DFT results

elementary step MoBr<sub>3</sub>* + * → MoBr<sub>2</sub>* + Br* on Mo(110) by harmonic transition-state theory on RPBE//rev-vdW-DF2 (remark: no saddle, as the path falls straight to the products; a reactant or product has no intact minimum; further bonds break past the saddle) => log10 of the site-normalized backward rate constant in s⁻¹ at unit coverages, 300 °C 5.5
reaction CoH(tmeda)Cl* → Co(tmeda)Cl* + H* on Al/Co-terminated CoAl(110), tmeda: tetramethylethylenediamine by harmonic transition-state theory on optB88-vdW//rev-vdW-DF2 (remark: the same calculation in rev-vdW-DF2 missed its lab check on barriers) => log10 of the site-normalized backward rate constant in s⁻¹ at unit coverages, 300 °C 10.6
the reaction SiCl2SiCl3* → SiCl3* + SiCl2* on Si-terminated tetragonal MoSi2(112) precovered with 3.2 CH per nm², 1.24 nm² cell by harmonic transition-state theory on rev-vdW-DF2 (remark: this method missed its lab check on clean surfaces' barriers; the surface itself rearranges; the barrier may be too high, as the path starts above the reactants' lowest state) => log10 of the site-normalized backward rate constant in s⁻¹ at unit coverages, 300 °C -1.5
H<sub>2</sub>* dissociation to 2 H* on Ru(0001) pre-covered with 11.8 O atoms/nm², in-plane cell area 1.02 nm² by harmonic transition-state theory on optB88-vdW//rev-vdW-DF2 (remark: the same calculation in rev-vdW-DF2 missed its lab check on clean surfaces' barriers) => log10 of the site-normalized backward rate constant in s⁻¹ at unit coverages, 300 °C 9.7, log10 of the reactive sticking probability at 300 °C, assuming no blocking by the layer -4.4
the reaction RhH(CO)4* → RhH(CO)3* + CO* on Rh(111) by harmonic transition-state theory on optB88-vdW//rev-vdW-DF2 (remark: the same calculation in rev-vdW-DF2 missed its lab check on barriers; the barrier may be far too high, as the path may not begin at the reactant's lowest pose; it probably has a faster way to split) => log10 of the site-normalized backward rate constant in s⁻¹ at unit coverages, 300 °C 1.2, log10 of the reaction probability per incident gas molecule at 300 °C 0.0
the reaction Mo(NH2)I4* → Mo(NH)I4* + H* on Mo/N-terminated β-Mo2N(001) by harmonic transition-state theory on RPBE//rev-vdW-DF2 (remark: a pose with a barely broken bond is lower; close to its periodic image, so may depend on the cell's size) => log10 of the site-normalized backward rate constant in s⁻¹ at unit coverages, 300 °C 3.8
H<sub>2</sub>O* + Cl* → HCl* + OH* on Al-terminated θ-CuAl<sub>2</sub>(001) by harmonic transition-state theory on r2SCAN+rVV10//rev-vdW-DF2 (remark: the same calculation in rev-vdW-DF2 missed its lab check on barriers) => log10 of the site-normalized backward rate constant in s⁻¹ at unit coverages, 300 °C 11.1
COH(a) → OH(a) + C(a) on the Si-terminated (111) face of the C54 polymorph of TiSi<sub>2</sub> by harmonic transition-state theory on optB88-vdW//rev-vdW-DF2 (remark: the same calculation in rev-vdW-DF2 missed its lab check on barriers; the surface itself rearranges) => log10 of the site-normalized backward rate constant in s⁻¹ at unit coverages, 300 °C -3.2
cleavage of SiClN(CH<sub>3</sub>)<sub>2</sub>* into N(CH<sub>3</sub>)<sub>2</sub>* and SiCl* on MnP-type RhSi(011) terminated by Si (axis convention b < a < c) by harmonic transition-state theory on optB88-vdW//rev-vdW-DF2 (remark: the same calculation in rev-vdW-DF2 missed its lab check on barriers; a lower minimum than the products' lies just after the saddle) => log10 of the site-normalized backward rate constant in s⁻¹ at unit coverages, 300 °C 11.4
surface dissociation step Si<sub>2</sub>H<sub>6</sub>* + * → SiH<sub>3</sub>SiH<sub>2</sub>* + H* on Ni/Si-terminated NiSi(111) by harmonic transition-state theory on rev-vdW-DF2 (remark: this method missed its lab check on barriers; no saddle was found on the path) => log10 of the site-normalized backward rate constant in s⁻¹ at unit coverages, 300 °C 1.4, log10 of the reaction probability per incident gas molecule at 300 °C -0.2
dissociation of adsorbed SiHI<sub>2</sub> into SiI<sub>2</sub>* and H* on Si-terminated t-WSi<sub>2</sub>(112) (tetragonal) by harmonic transition-state theory on optB88-vdW//rev-vdW-DF2 (remark: the same calculation in rev-vdW-DF2 missed its lab check on barriers; a pose with a barely broken bond is lower; no saddle, as the path falls straight to the products) => log10 of the site-normalized backward rate constant in s⁻¹ at unit coverages, 300 °C 5.9
the reaction Al(CH3CH(CH2)CH3)2(CH3)* → Al(CH3CH(CH2)CH3)(CH3)* + CH3CH(CH2)CH3* on Al-terminated Al3Ti(110) by harmonic transition-state theory on RPBE//rev-vdW-DF2 => log10 of the site-normalized backward rate constant in s⁻¹ at unit coverages, 300 °C 3.4, log10 of the reaction probability per incident gas molecule at 300 °C -13.6